Pd₂Si₂Tm in No. 139 was studied in DFT-r2SCAN, where its 298 K rms displacement ⟨u_c²⟩^(1/2) of thulium atoms equals 0.081 Å, its rms thermal displacement of Tm atoms normal to the c axis at 298 K equals 0.081 Å, its 298 K rms displacement ⟨u_c²⟩^(1/2) of palladium atoms equals 0.085 Å, its rms thermal displacement of Pd atoms normal to the c axis at 298 K equals 0.075 Å, its 298 K rms displacement ⟨u_c²⟩^(1/2) of silicon atoms equals 0.073 Å and its rms thermal displacement of Si atoms normal to the c axis at 298 K equals 0.078 Å.
Within DFT-r2SCAN, La2ScTaO7 in Imma is found to have a u_rms(Ta) along a at 298 K of 0.056 Å, a b-axis RMS displacement of Ta at 298 K of 0.063 Å, a 298 K rms displacement ⟨u_c²⟩^(1/2) of tantalum atoms of 0.057 Å, a u_rms(O) along a at 298 K of 0.081 Å, a b-axis RMS displacement of O at 298 K of 0.080 Å and a 298 K rms displacement ⟨u_c²⟩^(1/2) of oxygen atoms of 0.080 Å.
Within r2SCAN+U, NiO₆SrTe in No. 149 is found to have a 298 K rms displacement ⟨u_c²⟩^(1/2) of oxygen atoms of 0.092 Å and an rms thermal displacement of O atoms normal to the c axis at 298 K of 0.082 Å.
BaMnSe₂ in No. 14 was studied in r2SCAN+rVV10, where its u_rms(Ba) along a at 298 K equals 0.110 Å, its b-axis RMS displacement of Ba at 298 K equals 0.102 Å, its 298 K rms displacement ⟨u_c²⟩^(1/2) of barium atoms equals 0.121 Å, its u_rms(Mn) along a at 298 K equals 0.109 Å, its b-axis RMS displacement of Mn at 298 K equals 0.103 Å and its 298 K rms displacement ⟨u_c²⟩^(1/2) of manganese atoms equals 0.131 Å.
Within r2SCAN+rVV10, monoclinic triiron tetraselenide in No. 12 is found to have a u_rms(Fe) along a at 298 K of 0.125 Å, a b-axis RMS displacement of Fe at 298 K of 0.106 Å, a 298 K rms displacement ⟨u_c²⟩^(1/2) of iron atoms of 0.115 Å, a u_rms(Se) along a at 298 K of 0.100 Å, a b-axis RMS displacement of Se at 298 K of 0.092 Å and a 298 K rms displacement ⟨u_c²⟩^(1/2) of selenium atoms of 0.096 Å.
SmBi2O4Br in P4/mmm was studied in DFT-r2SCAN, where its 298 K rms displacement ⟨u_c²⟩^(1/2) of bromine atoms equals 0.130 Å and its rms thermal displacement of Br atoms normal to the c axis at 298 K equals 0.123 Å.
K3U2ZrO9 in P3m1 was studied in r2SCAN+U, where its 298 K rms displacement ⟨u_c²⟩^(1/2) of oxygen atoms equals 0.107 Å and its rms thermal displacement of O atoms normal to the c axis at 298 K equals 0.108 Å.
Within r2SCAN+rVV10, CaSn₄Te₅ in No. 71 is found to have a u_rms(Ca) along a at 298 K of 0.109 Å, a b-axis RMS displacement of Ca at 298 K of 0.115 Å, a 298 K rms displacement ⟨u_c²⟩^(1/2) of calcium atoms of 0.113 Å, a u_rms(Sn) along a at 298 K of 0.131 Å, a b-axis RMS displacement of Sn at 298 K of 0.143 Å and a 298 K rms displacement ⟨u_c²⟩^(1/2) of tin atoms of 0.130 Å.
potassium tetrafluoroindate in No. 62 was studied in DFT-r2SCAN, where its u_rms(F) along a at 298 K equals 0.160 Å, its b-axis RMS displacement of F at 298 K equals 0.135 Å and its 298 K rms displacement ⟨u_c²⟩^(1/2) of fluorine atoms equals 0.149 Å.
Ba₂HO₃Sc in No. 107 was studied in DFT-r2SCAN, where its 298 K rms displacement ⟨u_c²⟩^(1/2) of barium atoms equals 0.080 Å, its rms thermal displacement of Ba atoms normal to the c axis at 298 K equals 0.088 Å, its 298 K rms displacement ⟨u_c²⟩^(1/2) of scandium atoms equals 0.084 Å, its rms thermal displacement of Sc atoms normal to the c axis at 298 K equals 0.065 Å, its 298 K rms displacement ⟨u_c²⟩^(1/2) of oxygen atoms equals 0.104 Å and its rms thermal displacement of O atoms normal to the c axis at 298 K equals 0.098 Å.
Within DFT-r2SCAN, Ca₂FP in No. 59 is found to have a u_rms(F) along a at 298 K of 0.110 Å, a b-axis RMS displacement of F at 298 K of 0.092 Å and a 298 K rms displacement ⟨u_c²⟩^(1/2) of fluorine atoms of 0.112 Å.
Within r2SCAN+rVV10, PtS₄Sn in No. 10 is found to have a u_rms(S) along a at 298 K of 0.082 Å, a b-axis RMS displacement of S at 298 K of 0.081 Å and a 298 K rms displacement ⟨u_c²⟩^(1/2) of sulfur atoms of 0.103 Å.
KAl₂(PO₄)₂(OH)·4H₂O in No. 32 was studied in r2SCAN+rVV10, where its u_rms(O) along a at 298 K equals 0.094 Å, its b-axis RMS displacement of O at 298 K equals 0.103 Å and its 298 K rms displacement ⟨u_c²⟩^(1/2) of oxygen atoms equals 0.097 Å.
BaFGeIn in No. 129 was studied in r2SCAN+rVV10, where its 298 K rms displacement ⟨u_c²⟩^(1/2) of fluorine atoms equals 0.131 Å and its rms thermal displacement of F atoms normal to the c axis at 298 K equals 0.120 Å.
Within DFT-r2SCAN, GdO₁₆V₄Y₃ in No. 21 is found to have a u_rms(V) along a at 298 K of 0.060 Å, a b-axis RMS displacement of V at 298 K of 0.070 Å, a 298 K rms displacement ⟨u_c²⟩^(1/2) of vanadium atoms of 0.070 Å, a u_rms(O) along a at 298 K of 0.087 Å, a b-axis RMS displacement of O at 298 K of 0.100 Å and a 298 K rms displacement ⟨u_c²⟩^(1/2) of oxygen atoms of 0.100 Å.
Cr₄F₁₁O in No. 5 was studied in r2SCAN+U, where its u_rms(F) along a at 298 K equals 0.096 Å, its b-axis RMS displacement of F at 298 K equals 0.091 Å and its 298 K rms displacement ⟨u_c²⟩^(1/2) of fluorine atoms equals 0.091 Å.